Formula & Symmetry & Theory & Remark & Enthalpy of mixing ΔH$_{mix}$ from the Fd$\bar{3}$m end members VNb and ZrNb [meV atom⁻¹] \\
\hline
Zr$_5$VNb$_6$ & Imm2, No. 44 & r²SCAN+D3(BJ) & doubtful: it includes the strain energy of another functional's geometry & 6.851 \\